compound, space group, system, functional, N(E) within ~0.2 eV of EF [states/eV per atom], largest atomic spin magnetic moment [μB], maximum on-site orbital magnetic moment (absolute value) [μB]
In2AuTi3, P4/mmm, cell parameters taken from Sc3AuIn2, r²SCAN+SOC, 0.791, 1.139, 0.022